First-principles data

Crystal  Symmetry  Method  Result
InAl2Sb3  I-4m2  DFT (r2SCAN)  lowest optical phonon frequency at Γ (imaginary shown as negative) 50.36 1/cm
NaLiZnGeSe4  Pc  DFT (r2SCAN)  lowest optical phonon frequency at Γ (imaginary shown as negative) 39.35 1/cm; average ε_∞ 5.079; static refractive index n(0) averaged over directions 2.254